When the Hf-vacancy pair (Hf_Al–Vac_O) in alpha-alumina (R3̄c) (charge -3, atom: O with 2 Al at 1.74 to 1.80 Å and 1 Hf at 2.17 Å, 2.2 Å from the defect) is calculated with HSE06 ΔSCF on r²SCAN geometries (remark: such values missed their lab check), the core-level O 1s binding-energy shift (relative to the perfect crystal) is -2.45 eV.
We ran HSE06 ΔSCF on r²SCAN geometries on an O atom (of a hydroxyl; neighbours In at 2.12 Å (which has 6 O), In at 2.14 Å (6 O); H at 0.978 Å; 0.98 Å from the defect) at interstitial H (charge +1; as a hydroxyl; nearest metals Zn at 2.3 Å, In at 2.5 Å, In at 2.6 Å, In at 2.8 Å and In at 2.9 Å) in amorphous InZnO_x (In/Zn = 1/2) (remark: a learned potential made the glass; without the cell's charged background, about 0.2 eV higher per unit of positive charge) and found that its core-level O 1s binding-energy shift (relative to its element's mean in the defect-free film) is 0.94 eV.
When an O atom (of a hydroxyl; neighbours Ga at 1.89 Å (which has 4 O), Ga at 2.00 Å (4 O); H at 1.035 Å; 1.03 Å from the defect) at an O vacancy holding two H (charge +2; as one H on metal and a hydroxyl; the missing O was bonded to 3 Ga; nearest metals Ga at 1.8 Å, Ga at 1.8 Å, Ga at 2.3 Å, Ga at 2.9 Å and Ga at 3.3 Å) in amorphous form of Ga₂O₃ is calculated with LAK ΔSCF on r²SCAN geometries (remark: a learned potential made the glass; without the cell's charged background, about 0.2 eV higher per unit of positive charge), the core-level O 1s binding-energy shift (relative to its element's mean in the defect-free film) is 0.81 eV.
We ran PBEsol ΔSCF on r²SCAN geometries on the In-vacancy pair (In_Hf–Vac_O) in monoclinic hafnium oxide (P2₁/c) (charge -3, on the O site with 3 Hf at 2.04 to 2.14 Å, atom: O with 2 Hf at 2.02 to 2.08 Å and 1 In at 2.14 Å, 2.1 Å from the defect) (remark: such values missed their lab check) and found that its core-level O 1s binding-energy shift (relative to the same site in the perfect crystal) is -0.94 eV and its core-level O 1s binding-energy shift (relative to the mean over O's sites in the perfect crystal) is -1.18 eV.
We ran r²SCAN ΔSCF on HSE06 geometries on an O atom (bonded to 3 Hf at 2.02 to 2.22 Å; 2.2 Å from the defect's centre; 3.1 Å into the monoclinic HfO2 from the interface) at an O vacancy (charge +2; 2.5 Å into the monoclinic HfO2 from the interface) in a stack of monoclinic HfO₂(001)/amorphous SiO₂ stack (remark: atoms' shifts narrowly missed their lab check; one small model of the interface) and found that its core-level O 1s binding-energy shift (relative to the same atom without the defect) is 0.92 eV.
When an O atom (neighbours Ga at 1.86 Å (which has 4 O), Ga at 1.87 Å (5 O), In at 2.17 Å (6 O); 2.9 Å from the defect) at an O vacancy holding one H (charge +1; as H on metal; the missing O was bonded to 1 In, 1 Ga and 1 Zn; nearest metals Zn at 1.8 Å, In at 2.0 Å, Ga at 2.5 Å, Ga at 3.3 Å and In at 3.7 Å) in amorphous InGaZnO4 (cooled at 3 K/ps) is calculated with LAK ΔSCF on r²SCAN geometries (remark: not checked against measurements; a learned potential made the glass; without the cell's charged background, about 0.2 eV higher per unit of positive charge), the core-level O 1s binding-energy shift (relative to its element's mean in the defect-free film) is -0.06 eV.
When an O atom (bonded to C and Zr; one of 4 alike) of intact adsorbed Zr(OiPr)4 on α-cristobalite SiO₂ (101) with silanol number αOH = 4.9 nm⁻² (single silanols) (adsorbate coverage of 0.61 per nm²) is calculated with HSE06 ΔSCF on r²SCAN+rVV10 geometries (remark: not checked against measurements; at best metastable, as a reacted form is lower), the core-level O 1s binding-energy shift (relative to O bonded to C and Zr in gaseous Zr(OiPr)4) is -0.17 eV.
We ran r²SCAN ΔSCF on an O atom (neighbours Ga at 1.82 Å (which has 4 O), Ga at 1.94 Å (5 O), Ga at 1.96 Å (5 O); 2.17 Å from the defect) at an O vacancy (charge +2; the missing O was bonded to 2 In and 1 Ga; nearest metals Ga at 2.1 Å, In at 2.2 Å, In at 2.4 Å, Ga at 2.9 Å and Ga at 3.4 Å) in amorphous InGaO_x (In/Ga = 1/2) (remark: not checked against measurements; a learned potential made the glass; without the cell's charged background, about 0.2 eV higher per unit of positive charge) and found that its core-level O 1s binding-energy shift (relative to its element's mean in the defect-free film) is 0.30 eV.
We ran r²SCAN ΔSCF on HSE06 geometries on an O atom (bonded to 3 Al at 1.81 to 1.97 Å; 1.6 Å from the defect's centre; 3.4 Å into the amorphous Al2O3 from the interface at the N face (000-1) of GaN) at interstitial H (charge +1; 2.1 Å into the amorphous Al2O3 from the interface at the N face (000-1) of GaN) in a stack of Al₂O₃ film on the GaN(0001) substrate (remark: atoms' shifts narrowly missed their lab check; one small model of the interface; the glass has partly ordered; includes a wider rearrangement of the stack) and found that its core-level O 1s binding-energy shift (relative to the same atom without the defect) is 1.10 eV.
When an O atom (bonded to C, and to Ti of the surface) of intact adsorbed CoCp(CO)2 on bare anatase TiO2(101) (coverage 0.86 per nm²) is calculated with HSE06 ΔSCF on r²SCAN+rVV10 geometries (remark: not checked against measurements), the core-level O 1s binding-energy shift (relative to O bonded to C in gaseous CoCp(CO)2) is -0.14 eV.
When Ga on Hf's site next to La on Zr's site in HfZrO4 (Pc) (polar orthorhombic phase, Hf and Zr in alternate (001) planes, charge -2, atom: O with 1 Ga at 1.88 Å, 1 Zr at 2.05 Å and 1 La at 2.27 Å, 1.9 Å from the defect) is calculated with PBEsol ΔSCF on r²SCAN geometries (remark: such values missed their lab check), the core-level O 1s binding-energy shift (relative to the same site in the perfect crystal) is -0.57 eV and the core-level O 1s binding-energy shift (relative to the mean over O's sites in the perfect crystal) is -0.79 eV.
When an O atom (neighbours Ga at 1.81 Å (which has 4 O), Ga at 1.91 Å (5 O), In at 2.18 Å (7 O); 3.74 Å from the defect) at an O vacancy holding one H (charge -1; as H on metal; the missing O was bonded to 1 In and 2 Ga; nearest metals In at 1.7 Å, Ga at 1.9 Å, Ga at 2.4 Å, In at 3.2 Å and Ga at 3.4 Å) in amorphous InGaO_x (In/Ga = 2/1) is calculated with HSE06 ΔSCF on r²SCAN geometries (remark: not checked against measurements; a learned potential made the glass; it may ionize in a larger cell; metals trap two of the electrons, and in HSE06 such forms are almost never as stable as charge +1; without the cell's charged background, about 0.2 eV higher per unit of positive charge), the core-level O 1s binding-energy shift (relative to its element's mean in the defect-free film) is 0.02 eV.
When an O atom (neighbours Ga at 1.82 Å (which has 4 O), Ga at 1.90 Å (3 O), Zn at 1.98 Å (4 O); 2.97 Å from the defect) at an O vacancy with one H 2.1 Å away (charge -1; as H on metal; the missing O was bonded to 3 Ga; the metals nearest to the vacant site are Ga at 1.5 Å, Ga at 1.6 Å, Ga at 2.1 Å, Ga at 3.2 Å and Zn at 3.3 Å) in amorphous Ga-Zn oxide (Ga:Zn = 5:1) is calculated with HSE06 ΔSCF on r²SCAN geometries (remark: not checked against measurements; a learned potential made the glass; metals trap two of the electrons; without the cell's charged background, about 0.2 eV higher per unit of positive charge), the core-level O 1s binding-energy shift (relative to its element's mean in the defect-free film) is -0.43 eV.
When an O atom (neighbours Ga at 1.82 Å (which has 4 O), Ga at 1.83 Å (4 O), Ga at 2.08 Å (3 O); 3.13 Å from the defect) at an O vacancy holding one H (charge -1; as H on metal; the missing O was bonded to 4 Ga; nearest metals Ga at 1.4 Å, Ga at 1.8 Å, Ga at 2.3 Å, Ga at 2.5 Å and Ga at 3.3 Å) in amorphous InGaO_x (In/Ga = 1/5) is calculated with LAK ΔSCF on r²SCAN geometries (remark: not checked against measurements; a learned potential made the glass; it may ionize in a larger cell; metals trap two of the electrons, and in HSE06 such forms are almost never as stable as charge +1; without the cell's charged background, about 0.2 eV higher per unit of positive charge), the core-level O 1s binding-energy shift (relative to its element's mean in the defect-free film) is -0.18 eV.
We ran HSE06 ΔSCF on r²SCAN geometries on an O atom (neighbours Ga at 1.84 Å (which has 4 O), Zn at 1.87 Å (4 O), Ga at 1.93 Å (3 O); 2.63 Å from the defect) at an O vacancy holding one H (charge -1; as H on metal; the missing O was bonded to 2 Ga and 2 Zn; nearest metals Zn at 1.8 Å, Zn at 2.2 Å, Ga at 2.7 Å, Ga at 3.1 Å and Ga at 3.4 Å) in amorphous In-Ga-Zn-O (In:Ga:Zn = 1:3:6) (remark: not checked against measurements; a learned potential made the glass; it may ionize in a larger cell; metals trap two of the electrons, and in HSE06 such forms are almost never as stable as charge +1; without the cell's charged background, about 0.2 eV higher per unit of positive charge) and found that its core-level O 1s binding-energy shift (relative to its element's mean in the defect-free film) is -0.02 eV.
When an O atom (neighbours Ga at 2.00 Å (which has 5 O), Zn at 2.01 Å (4 O), In at 2.06 Å (4 O), Zn at 2.06 Å (4 O); 1.72 Å from the defect) at an O vacancy (charge +2; the missing O was bonded to 2 In and 2 Zn; nearest metals Zn at 2.2 Å, In at 2.2 Å, Zn at 2.6 Å, In at 2.6 Å and Ga at 3.3 Å) in amorphous In-Ga-Zn-O (In:Ga:Zn = 5:1:6) is calculated with HSE06 ΔSCF on r²SCAN geometries (remark: not checked against measurements; a learned potential made the glass; without the cell's charged background, about 0.2 eV higher per unit of positive charge), the core-level O 1s binding-energy shift (relative to its element's mean in the defect-free film) is 1.28 eV.
When an O atom (bonded to 1 Si at 1.60 Å and 1 Hf at 2.00 Å with an angle of 127°; 2.9 Å from the defect's centre; 1.2 Å into the amorphous SiO2 from the interface) at an O vacancy with added N (charge -1; 0.8 Å into the orthorhombic Hf0.5Zr0.5O2 from the interface) in a stack of o-Hf₀.₅Zr₀.₅O₂(100) on a-SiO₂ is calculated with HSE06 ΔSCF (remark: atoms' shifts narrowly missed their lab check; one small model of the interface; the alloy is an ordered stand-in; includes this model's interface dipole), the core-level O 1s binding-energy shift (relative to the mean line inside the orthorhombic Hf0.5Zr0.5O2 without the defect) is -0.26 eV.
We ran HSE06 ΔSCF on r²SCAN geometries on an O atom (neighbours Ga at 1.82 Å (which has 4 O), In at 2.08 Å (4 O), In at 2.17 Å (5 O); 2.42 Å from the defect) at an O vacancy (charge +2; the missing O was bonded to 3 In and 1 Ga; nearest metals Ga at 2.2 Å, In at 2.3 Å, In at 2.8 Å and Ga at 3.9 Å) in amorphous In-Ga-Zn-O (In:Ga:Zn = 10:1:1) (remark: not checked against measurements; a learned potential made the glass; includes a lasting rearrangement of the glass; without the cell's charged background, about 0.2 eV higher per unit of positive charge) and found that its core-level O 1s binding-energy shift (relative to its element's mean in the defect-free film) is 0.64 eV.
We ran r²SCAN ΔSCF on an O atom (neighbours Ga at 1.84 Å (which has 4 O), Zn at 1.93 Å (4 O), Zn at 2.12 Å (4 O), Zn at 2.20 Å (4 O)) in amorphous Ga-Zn oxide (Ga:Zn = 1:1) (defect-free, quenched sample 8) (remark: not checked against measurements; a learned potential made the glass) and found that its core-level O 1s binding-energy shift (relative to its element's mean in the defect-free film) is 0.30 eV.
We ran HSE06 ΔSCF on r²SCAN geometries on an O atom (neighbours Ga at 1.88 Å (which has 5 O), Zn at 2.04 Å (4 O), In at 2.18 Å (4 O), In at 2.25 Å (6 O); 2.43 Å from the defect) at an O vacancy (charge +2; the missing O was bonded to 2 In and 1 Zn; nearest metals In at 1.7 Å, In at 2.4 Å, Zn at 2.8 Å, Ga at 3.1 Å and Zn at 3.5 Å) in amorphous In-Ga-Zn-O (In:Ga:Zn = 2:1:2) (remark: not checked against measurements; a learned potential made the glass; without the cell's charged background, about 0.2 eV higher per unit of positive charge) and found that its core-level O 1s binding-energy shift (relative to its element's mean in the defect-free film) is 0.76 eV.
When an O atom (of a hydroxyl; neighbours In at 2.22 Å (which has 6 O), In at 2.25 Å (6 O), In at 2.37 Å (6 O); H at 0.983 Å; 0.98 Å from the defect) at interstitial H (charge +1; as a hydroxyl; nearest metals In at 2.7 Å, In at 2.8 Å, Zn at 2.8 Å, In at 2.9 Å and In at 3.1 Å) in amorphous In-Zn oxide (In:Zn = 2:1) is calculated with r²SCAN ΔSCF (remark: a learned potential made the glass; without the cell's charged background, about 0.2 eV higher per unit of positive charge), the core-level O 1s binding-energy shift (relative to its element's mean in the defect-free film) is 1.42 eV.
When an O atom (of a hydroxyl; neighbours Ga at 2.08 Å (which has 6 O), In at 2.11 Å (5 O), In at 2.46 Å (5 O); H at 0.969 Å; 0.97 Å from the defect) at interstitial H (charge -1; as a hydroxyl; nearest metals In at 2.4 Å, Ga at 2.5 Å, Ga at 2.7 Å, In at 2.8 Å and In at 2.8 Å) in amorphous In-Ga-Zn-O (In:Ga:Zn = 1:4:1) is calculated with r²SCAN ΔSCF (remark: a learned potential made the glass; metals trap two of the electrons, and in HSE06 such forms are almost never as stable as charge +1; includes a lasting rearrangement of the glass; without the cell's charged background, about 0.2 eV higher per unit of positive charge), the core-level O 1s binding-energy shift (relative to its element's mean in the defect-free film) is 0.90 eV.
We ran HSE06 ΔSCF on an O atom (bonded to 2 Si at 1.60 to 1.63 Å with an angle of 154°; 4.2 Å from the defect's centre; 0.3 Å into the amorphous SiO2 from the interface) at a Si vacancy with added 3 H (charge -1; 3.3 Å into the Si from the interface) in a stack of model 3 of the SiO₂/Si(001) interface (remark: atoms' shifts narrowly missed their lab check; one small model of the interface) and found that its core-level O 1s binding-energy shift (relative to the same atom without the defect) is -0.27 eV.
We ran LAK ΔSCF on r²SCAN geometries on an O atom (neighbours Ga at 1.82 Å (which has 3 O), Ga at 1.88 Å (4 O), Zn at 2.05 Å (4 O); 2.54 Å from the defect) at an O vacancy holding one H (charge +1; as H on metal; the missing O was bonded to 1 Ga and 3 Zn; nearest metals Ga at 1.8 Å, Zn at 2.1 Å, Zn at 2.6 Å, Zn at 2.8 Å and Ga at 3.2 Å) in amorphous Ga-Zn oxide (Ga:Zn = 1:5) (remark: not checked against measurements; a learned potential made the glass; without the cell's charged background, about 0.2 eV higher per unit of positive charge) and found that its core-level O 1s binding-energy shift (relative to its element's mean in the defect-free film) is 0.62 eV.